Computed values

amorphous In-Ga-Zn oxide (In:Ga:Zn = 1:3:2), O atom (neighbours Ga at 1.83 Å (which has 4 O), Ga at 1.89 Å (4 O), Zn at 2.01 Å (4 O)), defect-free, quenched sample 4 by HSE06 ΔSCF on r²SCAN geometries (remark: not checked against measurements; a learned potential made the glass) → O 1s binding energy relative to the average for oxygen in the defect-free film 0.15 eV
monoclinic ZrO2 (P21/c), S on O's site, charge +2, on the O site with 3 Zr at 2.05 to 2.16 Å by r2SCAN meta-GGA (remark: such values missed their lab check, which had only other elements) → Zr 3d binding energy shift from the defect-free crystal in the initial-state approximation, for one atom 2.3 Å from the defect centre (lower value of 2 site types at this distance) 0.34 eV, initial-state chemical shift of the zirconium 3d binding energy, referenced to the perfect lattice, for the atom with the higher value of 2 distinct kinds lying 2.3 Å from the centre of the defect 0.42 eV, initial-state Zr 3d core-level binding energy shift relative to the pristine crystal for an atom 2.8 Å from the defect center 0.46 eV, initial-state Zr 3d core-level binding energy shift relative to the pristine crystal for an atom 3.2 Å from the defect center 0.47 eV
the gas-phase dissociative ionization e⁻ + Ru(EtCp)Et → Ru(EtCp) + C2H5⁺ + 2 e⁻ by ωB97M-V//ωB97X-D3(BJ) (remark: not checked against measurements) → 0 K thermochemical threshold energy 11.12 eV
wurtzite AlN (P6_3mc, No. 186), Cl replacing N (Cl_{N}), ground-state configuration in each charge state by HSE06 hybrid DFT (remark: not checked against measurements) → defect relaxation volume for q = 0 12.7 Å3, slope of the defect formation energy versus biaxial strain in the (001) plane (tensile positive) for charge state 0 -97 meV/%, strain coefficient of the formation energy for uniaxial stress along [100], tension positive, charge state q = 0 -34 meV/%
amorphous 2:1:3 indium-gallium-zinc oxide, Zn atom (bonded to 5 O; 3.02 Å from the defect) at an O vacancy holding one H (charge +1; as H on metal; the missing O was bonded to 1 In and 2 Zn; nearest metals Zn at 2.0 Å, Zn at 2.2 Å, In at 2.5 Å, Zn at 3.0 Å and In at 3.1 Å) by HSE06 on r²SCAN geometries (remark: such values missed their lab check; a learned potential made the glass) → QCC C_Q for Zn-67 -21.7 MHz
amorphous Al2O3 with 7.2 OH per nm², C atom (bonded to 3 H and C) of intact adsorbed RuCpEt(CO)2, coverage 0.90 per nm² by r²SCAN ΔSCF on r²SCAN+rVV10 geometries (remark: not checked against measurements; one small patch, and a learned potential made the glass; the surface is metastable, as it has a lower form) → core-level C 1s binding-energy shift (relative to C bonded to 3 H and C in gaseous RuCpEt(CO)2) -0.28 eV, initial-state part of the C 1s shift (relative to C bonded to 3 H and C in gaseous RuCpEt(CO)2) 0.47 eV, final-state (screening) part of the C 1s shift (relative to C bonded to 3 H and C in gaseous RuCpEt(CO)2) -0.75 eV
I* + NH3* → HI* + NH2* on Si-terminated TaSi2(10-12) by r²SCAN+rVV10//rev-vdW-DF2 (remark: the same calculation in rev-vdW-DF2 missed its lab check; the surface itself rearranges) → activation energy E_a (reference: reactants adsorbed separately) 1.55 eV
a-Si3N4 with an areal density of 4.3 per nm² for NH2 and 4.3 per nm² for NH, reaction Ru(C6H6)(chd) → Ru(C6H6)* + chd (Ru(C6H6)(chd) = (benzene)(1,3-cyclohexadiene)ruthenium) at a full inhibitor layer of acetylacetone (enol) (bound by Hacac + NH2* → C5H7O2* + NH3; 3.4 per nm²), less one molecule per cell,, simulation cell cross-section 1.16 nm² by HSE06-D3(BJ)//r²SCAN+rVV10 (remark: not checked against measurements; a spectator ligand has slipped on or left its metal; its edge-sharing tetrahedra may be unusually reactive; one patch of a glass that a learned potential made; the slab has a lower form) → ΔE_r for non-interacting reactants going to non-interacting products 2.94 eV
gas-phase ion-pair formation e⁻ + ZnMe(hmds) → Zn(hmds)⁺ + CH3⁻ + e⁻, hmds: bis(trimethylsilyl)amido by B2GP-PLYP-D3(BJ)//ωB97X-D3(BJ) (remark: not checked against measurements) → 0 K thermochemical threshold energy 10.59 eV
AlH3* + CuCl* → AlH3Cl* + Cu* step on the (001) surface of θ-CuAl2 with Al termination by harmonic transition-state theory on optB88-vdW//rev-vdW-DF2 (remark: the same calculation in rev-vdW-DF2 missed its lab check on barriers; the saddle is only one stage's, and another may be higher; DFT didn't follow the whole path) → log10 of the forward rate constant in site⁻¹ s⁻¹ at 200 °C and unit coverages 8.7, log10 of the forward rate constant in site⁻¹ s⁻¹ at 300 °C and unit coverages 9.5, log10 of the forward rate constant in site⁻¹ s⁻¹ at 400 °C and unit coverages 10.1
gas-phase DEA reaction e⁻ + AlCl → Al⁻ + Cl by CCSD(T)//ωB97X-D3(BJ) (remark: not checked against measurements) → 0 K thermochemical threshold energy 4.74 eV
gaseous Ir(dmap)3, dmap: 1-dimethylamino-2-propoxo by PBE0-D3(BJ) → d_Ir-O (central atom-ligand bond) 1.994 Å, d_Ir-N (central atom-ligand bond) 2.215 Å, intrinsic atomic orbital (IAO) charge of the central Ir atom 1.03 e, net atomic charge of the central iridium atom by Bader partitioning 1.30 e
the gas-phase dissociative electron attachment e⁻ + Mg(CF3)Cl → Mg(CF3)⁻ + Cl by B2GP-PLYP-D3(BJ)//ωB97X-D3(BJ) (remark: not checked against measurements) → 0 K thermochemical threshold energy 3.16 eV
a free-standing (011) film of 8 cation layers cut from monoclinic (P21/c) Hf0.5Zr0.5O2, Hf and Zr in alternate planes, with 4 H2O taken up on each face per 38 Å² cell by PBEsol on r²SCAN+rVV10 geometries (remark: not checked against measurements; some molecules are loosely bound and turn easily; sensitive to the arrangement of H) → abs(E_vac(top face) − E_vac(bottom face)) 0.05 eV
gaseous SF2Br, name: bromodifluorosulfur by CCSD(T)//ωB97X-D3(BJ) (remark: not checked against measurements) → ionization energy without geometry relaxation 10.36 eV, vertical first electron affinity 2.60 eV, adiabatic electron affinity 3.65 eV, negative-ion vertical detachment energy 4.12 eV
gaseous (tert-butyl)arsine (AsH2(tBu)), C atom (bonded to 3 C and As), one molecule in free space by HSE06 ΔSCF on r²SCAN+rVV10 geometries (remark: its lab check passed, but lacked some of these elements) → C 1s binding energy (referenced to the vacuum level, calibrated to one measured line) 290.66 eV, C 1s BE shift from C with 4 bonded H neighbors in CH4 vapor -0.18 eV
amorphous 10:1:1 indium-gallium-zinc oxide, O atom (neighbours In at 2.13 Å (which has 5 O), In at 2.16 Å (5 O), In at 2.28 Å (6 O), In at 2.42 Å (5 O); 2.72 Å from the defect) at an O vacancy (charge 0; the missing O was bonded to 4 In; nearest metals In at 1.9 Å, In at 2.1 Å, In at 2.3 Å, In at 2.3 Å and In at 3.4 Å) by LAK on r²SCAN geometries (remark: such values missed their lab check; a learned potential made the glass) → ¹⁷O QCC (C_Q) 1.68 MHz, electric field gradient asymmetry parameter 0.81
gaseous Rh(acac), acac: acetylacetonate by PW6B95-D3(BJ)//ωB97X-D3(BJ) (remark: the singlet is spin-contaminated, so the true gap may be twice this; a ground state's spin is unsure) → ΔE(triplet → singlet) -4.1 kJ/mol
a-Ga-Zn-O (cation ratio Ga:Zn = 5:1), Ga atom (bonded to 5 O; 3.96 Å from the defect) at an O vacancy holding one H (charge +1; as H on metal; the missing O was bonded to 2 Ga and 1 Zn; nearest metals Ga at 1.9 Å, Ga at 2.0 Å, Ga at 3.2 Å, Ga at 3.3 Å and Zn at 3.5 Å) by HSE06 on r²SCAN geometries (remark: such values missed their lab check; a learned potential made the glass) → ⁷¹Ga C_Q -11.0 MHz
the reaction MoCl4(g) + 2/3 Al(CH3)3(g) → Mo(s) + 2/3 AlCl3(g) + 2 CH3Cl(g) by optB88-vdW//rev-vdW-DF2 (remark: this method missed its lab check, putting depositions too far uphill) → reaction energy (electronic) -0.96 eV, reaction Gibbs energy at 200 °C with all gaseous species at partial pressures of 1 bar -1.26 eV, reaction Gibbs energy at 300 °C with all gaseous species at partial pressures of 1 bar -1.33 eV, reaction Gibbs energy at 400 °C with all gaseous species at partial pressures of 1 bar -1.39 eV
F_O in low-density a-InGaZnO4 (5.53 g/cm³), O site originally coordinated by Ga (1.87 Å) and three In (2.11, 2.24, 2.42 Å), E_F at the CBM, referenced to ½F2 and ½O2 by HSE06 hybrid DFT (remark: a learned potential made the glass; not checked against measurements; one site in one model; includes a lasting rearrangement of the glass) → E^f (q = +1) -0.83 eV, E^f (q = -1) 1.05 eV
clean NiAl(110) surface, surface Ni atom (bonded to 6 Al and 4 Ni, and to N of the adsorbate; 0.2 Å below the adsorbate-free surface's top heavy atom) beside intact adsorbed Co(CO)3(NO), 1.08 nm⁻² coverage by r²SCAN on r²SCAN+rVV10 geometries → initial-state Bader charge of Ni (no core hole) -1.26 e, Bader charge of Ni with the core hole (hole charge included) -0.64 e
polar o-Hf0.5Zr0.5O2 with 6.25% of the cations replaced by Ge, in-plane lattice fixed to the polar phase's (001) plane at -2% biaxial strain, most stable orientation of this phase, one Hf15Zr15Ge2O64 special quasirandom structure by DFT-LDA (remark: not checked against measurements) → film energy relative to the polar orthorhombic phase (Pca2_1) film -14.3 meV per formula unit
amorphous SiO2 with 4.1 OH/nm², reaction O-H* + Hf(NMe2)4 → O-Hf(NMe2)3* + HNMe2 (Hf(NMe2)4 = tetrakis(dimethylamido)hafnium) at a full inhibitor layer of bis(dimethylamino)dimethylsilane (bound by SiMe2(NMe2)2 + H* → SiC4H12N* + C2H7N; 2.1 per nm²), in-plane cell area 1.45 nm², pressure of the gas 10 Pa by transition-state theory on rev-vdW-DF2//r²SCAN+rVV10 (remark: not checked against measurements; one patch of a glass that a learned potential made; the slab has a lower form; with estimated vibrations) → Arrhenius activation energy of the surface reaction starting from the adsorbed state at 250 °C 0.61 eV, log10(k/s⁻¹) from the adsorbed state at 250 °C 5.4, log k_b (base 10, backward reaction, s⁻¹) at 250 °C 4.9, lg of the reactive collision probability at the surface at 250 °C -8.7